First-principles data

sarcopside ferrous orthophosphate [P2<sub>1</sub>/c, no. 14] was studied in r²SCAN+U (remark: the magnetic order is undecided), where its highest magnetic moment on any atom equals 3.49 μ_B, its magnetisation μ<sub>0M</sub> equals 0.31 T and its E(lowest non-FM order) − E(FM) equals -9 meV per magnetic atom.
PrMn2O5 [Pbam] was studied in r²SCAN+U (remark: 4f moments left out), where its highest magnetic moment on any atom equals 3.28 μ_B, its magnetisation μ<sub>0M</sub> equals 0.00 T and its E(lowest non-FM order) − E(FM) equals -3 meV per magnetic atom.
Within r²SCAN+U, BaCuInF7 [C2/c] (remark: the magnetic order is undecided) is found to have a highest magnetic moment on any atom of 0.79 μ_B, a magnetisation μ<sub>0M</sub> of 0.08 T and an E(lowest non-FM order) − E(FM) of 0.0 meV per magnetic atom.
B<sub>2</sub>GeNi<sub>5</sub>O<sub>10</sub> [Pmc2<sub>1</sub>, no. 26] was studied in r²SCAN+U (remark: the magnetic order is undecided), where its highest magnetic moment on any atom equals 1.68 μ_B, its magnetisation μ<sub>0M</sub> equals 0.14 T and its E(lowest non-FM order) − E(FM) equals -22 meV per magnetic atom.